Computed values

4H-SiC, Al–vacancy complex (Al_Si–V_C), 4H polytype, -1 charge state, C site with 4 Si neighbors at 1.88–1.90 Å and Si site with 4 C neighbors at 1.88–1.89 Å by r2SCAN (remark: the ground state's spin is unsure; the vacancy's electrons may be shared out unevenly) => 4-atom average of the Si net atomic charge (Bader) at 3.2 Å from the defect center 2.74 e, 2-atom average of the C net atomic charge (Bader) at 3.6 Å from the defect center -2.73 e, Bader partial charge q on one carbon atom lying 3.8 Å from the defect center -2.72 e